Calculated properties

Calculations on La5AuS4 (C2/m) with r2SCAN+rVV10 yield a cell volume per atom of 26.2 A^3/atom.

With r2SCAN, we obtain for Fr2AgGaF6 (Fm-3m) an energy above the ground-state hull of 0.0 meV/atom, a volumetric mass density of 6.94 g cm⁻³ and a formation enthalpy with spin-orbit coupling of -2.650 eV atom⁻¹.

Calculations on Ba4Sn2Bi5 (P2/m) with r2SCAN+rVV10 yield a principal EFG component V_zz at the Sn site of -17.4 ×10²¹ V/m² and a Sn quadrupolar asymmetry parameter η_Q of 0.44.

With r2SCAN, we obtain for VCrMn2 (#225) a cell volume per atom of 13.8 A^3/atom.

With r2SCAN, we obtain for MgAuZn2 (#119) a spectral reflectance R(λ) at 450 nm of 78 %, a spectral reflectance R(λ) at 550 nm of 81 %, a spectral reflectance R(λ) at 633 nm of 79 % and a spectral reflectance R(λ) at 650 nm of 79 %.

With r2SCAN shifted to the HSE06 gap, we obtain for CsCeF5 (#71) a refractive index in the long-wavelength limit of 1.41, an electronic part of the relative permittivity (ε_el) of 1.99, an optical constant n at 589 nm of 1.42, a long-wavelength birefringence of 0.069, a birefringence at a wavelength of 589 nm of 0.075 and an Abbe coefficient of 46.

With r2SCAN, we obtain for SrCaMnS3 (Cmcm) a calculated smallest direct gap of 1.98 eV.

Calculations on La2IrPt4Ga3 (#115) with r2SCAN yield a hyperbolic window width of 0.00 eV and a mean ε2 over 800–2500 nm (interband only, no Drude term) of 39.